First-principles data

compound; symmetry; system; method; remark; result
Mo4Co3Ir; Pmm2; -; r2SCAN meta-GGA; -; atomic volume 13 Å³/atom
C22H14N2; P21/c; at 1.5 GPa; rVV10; -; lowest q = 0 optical phonon frequency ν_opt (minus sign if imaginary) 46.64 cm-1
CsHg2GaTe4; I222; -; PBEsol+D3(BJ); doubtful: it relaxed to a cell whose proportions differ from the given one's by over 8%; harmonic mean of the directional hole effective masses 0.410 m_0
Ga4NP2As; Cm; -3% [001] uniaxial strain; PET-OMat-S (machine-learned potential); -; atomic volume 19 Å³/atom